DFT results

According to optB86b-vdW, In4Cu2Ni in R-3m, No. 166 (remark: doubtful: it includes the strain energy of another functional's geometry) has an E_form of 0.02 eV/atom.

At the rev-vdW-DF2 level, PdO2 in P6_3mc, No. 186 (remark: without LO-TO splitting) shows an ω_max(Γ) of 586 cm⁻¹.